compound	symmetry	method	result
Rh4Pd	Immm	r²SCAN	formation energy per atom 0.05 eV atom⁻¹
Sn2Zn2Ca2Ba	R-3m	r²SCAN	partial DOS of Ba 5d states at E_F per eV and Ba atom 0.24; partial DOS of Ca 3d states at E_F per eV and Ca atom 0.074; partial DOS of Zn 3d states at E_F per eV and Zn atom 0.002; partial DOS of Sn 5s states at E_F per eV and Sn atom 0.006; partial DOS of Sn 5p states at E_F per eV and Sn atom 0.062
SnBeRbBr5	C2/c	r²SCAN+rVV10	formation energy per atom -1.21 eV atom⁻¹
Ca3GaO	Pm-3m	r²SCAN	d(log moment)/d(log volume) 0.47; hydrostatic bulk modulus 55.9 GPa